Compound; Symmetry; System; Functional; Result
AlB4N5; Imm2, No. 44; (001) biaxial strain, ε = +2%; GFN1-xTB (tight binding); "strain energy E_s 9.614 meV atom⁻¹; average in-plane normal stress (+ tensile, − compressive) 10.90 GPa"
BaSrTe2; R-3m, No. 166; uniaxial [11-20] strain of +3%; MACE-MPA-0 (machine-learned potential); "strain energy E_s 4.659 meV atom⁻¹; applied uniaxial stress (σ > 0 for tension) 1.219 GPa"
GaCl; Cmcm; -0.8% uniaxial strain along [001]; rVV10; "strain energy E_s 0.262 meV atom⁻¹; applied uniaxial stress (σ > 0 for tension) -0.424 GPa"
HfPtSe3Te; P3m1, No. 156; (0001) biaxial strain, ε = -0.75%; r²SCAN+D3(BJ); "strain energy E_s 1.310 meV atom⁻¹; average in-plane normal stress (+ tensile, − compressive) -1.143 GPa"